{"compound": "monoclinic CsRbHOCl", "space_group": "Cm, monoclinic", "method": "DFT-PBEsol", "heat of formation [eV atom⁻¹]": -1.59}
{"compound": "tetragonal Pd₃Sn", "space_group": "I4/mmm, tetragonal", "method": "r2SCAN+SOC", "remark": "doubtful: it includes the strain energy of another functional's geometry", "heat of formation [eV atom⁻¹]": -0.49}
{"compound": "triclinic ordered CuZn₀.₅Cd₀.₅GaS₃", "space_group": "P1, triclinic", "method": "DFT (LDA)", "remark": "doubtful: it includes the strain energy of another functional's geometry", "heat of formation [eV atom⁻¹]": -0.68}
{"compound": "orthorhombic NbPtGe", "space_group": "Pnma, orthorhombic", "method": "DFT (r2SCAN)", "heat of formation [eV atom⁻¹]": -0.59}
{"compound": "hexagonal Zr₆IrSb₂", "space_group": "P6̄2m, hexagonal", "method": "DFT (r2SCAN)", "heat of formation [eV atom⁻¹]": -0.80}
{"compound": "triclinic Co₂Ni₃Pt₅Cu₆", "space_group": "P1, triclinic", "method": "hybrid DFT (HSE06)", "remark": "doubtful: it includes the strain energy of another functional's geometry", "heat of formation [eV atom⁻¹]": -0.15}
{"compound": "orthorhombic ScHfAg", "space_group": "Pnma, orthorhombic", "method": "rMS-RPBEl", "remark": "doubtful: it includes the strain energy of another functional's geometry", "heat of formation [eV atom⁻¹]": -0.12}
{"compound": "monoclinic TeAsI", "space_group": "P2₁/m, monoclinic", "system": "freestanding sheet, 1-layer", "method": "r2SCAN+rVV10+SOC", "remark": "doubtful: it includes the strain energy of another functional's geometry", "heat of formation [eV atom⁻¹]": -0.17}
{"compound": "rhombohedral Hf₂NbMoC₄", "space_group": "R3m, rhombohedral", "method": "hybrid DFT (HSE06)", "remark": "doubtful: it includes the strain energy of another functional's geometry", "heat of formation [eV atom⁻¹]": -0.67}
{"compound": "hexagonal ordered Sn₀.₅Si₀.₅O₂", "space_group": "P6₃, hexagonal", "method": "hybrid DFT (HSE06)", "heat of formation [eV atom⁻¹]": -2.15}
{"compound": "monoclinic Ag₂HgGeSe₃Te", "space_group": "Cm, monoclinic", "method": "DFT (LDA)", "remark": "doubtful: it includes the strain energy of another functional's geometry", "heat of formation [eV atom⁻¹]": -0.11}
{"compound": "tetragonal Co₂PtRh₁₂", "space_group": "I4/m, tetragonal", "method": "DFT-PBEsol", "heat of formation [eV atom⁻¹]": 0.02}
{"compound": "BaSr3Cu4O8", "space_group": "Cm", "method": "MACE-MPA-0 (machine-learned potential)", "heat of formation [eV atom⁻¹]": -1.82}
{"compound": "hexagonal Ba₄Rh₂AuZn", "space_group": "P6̄m2, hexagonal", "method": "DFT (r2SCAN)", "heat of formation [eV atom⁻¹]": -0.39}
{"compound": "C14 TaCo₂", "method": "DFT (r2SCAN)", "heat of formation [eV atom⁻¹]": -0.12}
{"compound": "rhombohedral Ba₃SiGe₂O₉", "space_group": "R3̄m, rhombohedral", "method": "AM05", "remark": "doubtful: it includes the strain energy of another functional's geometry", "heat of formation [eV atom⁻¹]": -2.40}
{"compound": "BaMgAuGa2", "space_group": "Imm2", "method": "MS-PBEl", "remark": "doubtful: it includes the strain energy of another functional's geometry", "heat of formation [eV atom⁻¹]": -0.54}
{"compound": "Y3Ir2RhZn3", "space_group": "P-62m", "method": "DFT (r2SCAN)", "heat of formation [eV atom⁻¹]": -0.77}
{"compound": "cubic BaInBi₄", "space_group": "F4̄3m, cubic", "method": "PET-MAD-S 1.6 (machine-learned potential)", "heat of formation [eV atom⁻¹]": -0.28}
{"compound": "tetragonal In₂ScAg₂Pd", "space_group": "I4/mmm, tetragonal", "method": "DFT-PBEsol", "heat of formation [eV atom⁻¹]": -0.34}
{"compound": "Ag7Cu3", "space_group": "Amm2", "method": "hybrid DFT (HSE06)", "remark": "doubtful: it includes the strain energy of another functional's geometry", "heat of formation [eV atom⁻¹]": 0.05}
{"compound": "monoclinic ordered Bi₂Sn₀.₅Si₀.₅O₅", "space_group": "Cm, monoclinic", "method": "LAK", "remark": "doubtful: it includes the strain energy of another functional's geometry", "heat of formation [eV atom⁻¹]": -1.80}
{"compound": "Ta2NbAg6", "space_group": "R-3m", "method": "DFT-PBEsol", "heat of formation [eV atom⁻¹]": 0.24}
{"compound": "trigonal Li₂ReBr₆", "space_group": "P3̄1m, trigonal", "system": "freestanding sheet, 1-layer", "method": "r2SCAN+rVV10", "remark": "not the ground state", "heat of formation [eV atom⁻¹]": -1.18}
{"compound": "triclinic Au₃Ge₂", "space_group": "P1̄, triclinic", "method": "hybrid DFT (HSE06)", "remark": "doubtful: it includes the strain energy of another functional's geometry", "heat of formation [eV atom⁻¹]": 0.13}
{"compound": "monoclinic LaTlInBiSe₄", "space_group": "P2/m, monoclinic", "method": "SOGGA11", "heat of formation [eV atom⁻¹]": -0.79}
{"compound": "orthorhombic Mg₂LaPt", "space_group": "Cmcm, orthorhombic", "method": "DFT-PBEsol", "heat of formation [eV atom⁻¹]": -0.68}
{"compound": "Bi2Sb6Te9S3", "space_group": "Pm", "method": "DFT-PBEsol", "heat of formation [eV atom⁻¹]": -0.14}
{"compound": "monoclinic Cd₄Hg₂Se₅Te", "space_group": "Cm, monoclinic", "method": "PET-MAD-S 1.6 (machine-learned potential)", "heat of formation [eV atom⁻¹]": -0.57}
{"compound": "NaO2", "space_group": "Pa-3", "method": "r2SCAN+D4", "remark": "doubtful: it includes the strain energy of another functional's geometry", "heat of formation [eV atom⁻¹]": -0.77, "experiment": "NaO2 (Fm-3m): formation enthalpy -260.2 kJ/mol, or -0.8989 eV/atom (298 K)"}
{"compound": "cubic ZrAgZn₂", "space_group": "Fm3̄m, cubic", "method": "rev-vdW-DF2", "remark": "doubtful: it includes the strain energy of another functional's geometry", "heat of formation [eV atom⁻¹]": -0.19}
{"compound": "Ir3Co11", "space_group": "P-6m2", "method": "MACE-MPA-0 (machine-learned potential)", "heat of formation [eV atom⁻¹]": 0.05}